Calculated properties

Task: estimate the r²SCAN+SOC result for the point defect Ag_Cu (10-fold site) in YHfCu4 (P4/mmm) (12.5% Ag-doped).
Answer: N(E) within ~0.4 eV of EF 0.364 states/eV per atom

Task: estimate the OFR2 result for the point defect S_I in Na2TcI6 (R-3) (substitution level 1/24).
Answer: N(E) within ~0.4 eV of EF 0.736 states/eV per atom

Task: estimate the rVV10 result for CoPt3Se8 (R-3m).
Answer: N(E) within ~0.4 eV of EF 0.438 states/eV per atom, stiffness matrix element C11 122.0 GPa, stiffness matrix element C12 52.62 GPa, stiffness matrix element C13 21.08 GPa, stiffness matrix element C33 60.08 GPa and stiffness matrix element C44 -0.37 GPa

Q: What does HSE12 give for Pt8Ga (I4/mmm)?
A: The N(E) within ~0.4 eV of EF is 0.654 states/eV per atom.

Task: estimate the rVV10 result for the point defect Lu_Hf in HfTaSe2Te2 (P2/m) (substitution level 1/4).
Answer: N(E) within ~0.4 eV of EF 0.430 states/eV per atom

Q: What does DFT (LDA) give for Pb substituting for Mn in MnCo2Sn (Fm-3m) (1 in 8)?
A: The N(E) within ~0.4 eV of EF is 0.514 states/eV per atom, the spin polarisation near the Fermi level is 23.24 %, the total magnetization of the cell is 37.41 μB and the highest spin magnetic moment among all atomic sites is 3.489 μB.

Q: What does HISS give for Pb substituting for Ru in L12 NbRu3 (Pm-3m) (1 in 24)?
A: The N(E) within ~0.4 eV of EF is 0.705 states/eV per atom.

Task: estimate the DFT (r2SCAN) result for CaScMg4Cu4 (P-1).
Answer: N(E) within ~0.4 eV of EF 0.529 states/eV per atom and highest phonon frequency at q = 0 for the cell used in the calculation 275.0 cm^-1